First-principles data

formula, symmetry, case, functional, remark, result
quartz (silicon(IV) oxide), P3_221, "Si-site Sc, total magnetization (μB): 2 for q = +1, 1 for q = 0, metastable minimum for q = +1", HISS, the same atoms are lower as another defect, "generalized coordinate change ΔQ, charge states +1/0 1.92 amu^½ Å; largest shift in atomic position between the relaxed +1 and 0 charge states 0.18 Å"
baddeleyite-type hafnium(IV) oxide, -, "complex formed by a vacant O site and Hf-site In, O site in a shell of 3 Hf, mean radius 2.08 Å, charge states -1 and -2 with net moments of 0 μB and 1 μB respectively", DD-r2SCAN, -, "generalized coordinate change ΔQ, charge states -1/-2 2.37 amu^½ Å; largest shift in atomic position between the relaxed -1 and -2 charge states 0.14 Å"
hexagonal gallium mononitride, -, "vacant Ga site, μ_tot(q = -2) = 1 μB, μ_tot(q = -3) = 0 μB", DD-r2SCAN, -, "generalized coordinate change ΔQ, charge states -2/-3 1.65 amu^½ Å; largest shift in atomic position between the relaxed -2 and -3 charge states 0.10 Å"
β-trisilicon tetranitride, P6_3/m, "N-on-Si antisite, μ_tot(q = -4) = 1 μB, μ_tot(q = -5) = 0 μB", DD-r2SCAN, one charge is never the lowest (negative U); the same atoms are lower as another defect; an unsure charge correction, "generalized coordinate change ΔQ, charge states -4/-5 3.44 amu^½ Å; largest shift in atomic position between the relaxed -4 and -5 charge states 0.58 Å"
diamond cubic Si, Fd-3m, "Nb on Si's site, net spin 1 μB at charge 0 and 2 μB at charge -1", hybrid DFT (HSE06), -, "generalized coordinate change ΔQ, charge states 0/-1 0.64 amu^½ Å; largest shift in atomic position between the relaxed 0 and -1 charge states 0.03 Å"
4H-carborundum, P6_3mc, "Si-site Pt, at a hexagonal (h) Si lattice site, total spin moment 0 μB in the +2 charge state and 1 μB in the +1 charge state", DD-r2SCAN, -, "generalized coordinate change ΔQ, charge states +2/+1 0.73 amu^½ Å; largest shift in atomic position between the relaxed +2 and +1 charge states 0.09 Å"
InGaZnO4, P2/m, "Mn on Ga's site, with its cations ordered, net spin 2 μB at charge +2 and 3 μB at charge +1", HISS, -, "generalized coordinate change ΔQ, charge states +2/+1 2.46 amu^½ Å; largest shift in atomic position between the relaxed +2 and +1 charge states 0.17 Å"